formula & symmetry & case & observed & functional & remark & result \\
\hline
PbMoF$_6$ & Fm$\bar{3}$m & - & - & HSE06 & - & largest atomic spin magnetic moment 1.761 Bohr magnetons \\
CoMn$_2$VO$_6$ & P1 & fixed CoMn$_2$NbO$_6$ cell & - & HSE06 & doubtful & largest atomic spin magnetic moment 3.885 Bohr magnetons \\
BiV$_2$F$_9$ & P321 & - & - & HSE06 & - & largest atomic spin magnetic moment 1.874 Bohr magnetons \\
β-oxygen & - & (0001) biaxial strain, ε = -2% & - & r2SCAN+D3(BJ)+SOC & - & largest atomic spin magnetic moment 0.831 Bohr magnetons; magnitude of the largest atomic orbital magnetic moment 0.000 Bohr magnetons \\
Co$_2$Ga$_2$Se$_5$ & P$\bar{3}$m1 & at 4.5 GPa & - & HISS & - & largest atomic spin magnetic moment 1.409 Bohr magnetons \\
rocksalt nickel(II) oxide & - & ferromagnetic & NiO (rock salt, Fm-3m): ordered moment = 2 μB (for Ni) & r²SCAN & - & largest atomic spin magnetic moment 1.688 Bohr magnetons \\
LuFeNSe & P4/mmm & - & - & rSCAN & not the ground state & largest atomic spin magnetic moment 3.267 Bohr magnetons \\
C$_{12}$H$_{24}$MnN$_6$O$_2$S$_4$ & P2$_1$/c & - & - & optB88-vdW+U & - & largest atomic spin magnetic moment 4.588 Bohr magnetons \\
vanadium oxydifluoride & Imm2 & moments aligned ↑↑↓↓ & - & MVS & - & largest atomic spin magnetic moment 1.061 Bohr magnetons \\
Cs$_4$MoS$_4$ & P$\bar{4}$3m & fixed Rb$_4$MoS$_4$ cell & - & AM05 & - & largest atomic spin magnetic moment 1.358 Bohr magnetons \\
strontium ruthenium tin oxide Sr₂RuSnO₆ & P4/mmm & - & - & HSE06 & doubtful: the run may have ended in a false, metastable or unconverged electronic or spin state & largest atomic spin magnetic moment 0.067 Bohr magnetons \\
manganese metagermanate & Cmcm & - & MnGeO3 (orthopyroxene (enstatite type), Pbca): ordered moment = 4.27 μB (for Mn, 1.1 K, second Mn sublattice, neutron diffraction) & r²SCAN & not the ground state & largest atomic spin magnetic moment 4.543 Bohr magnetons \\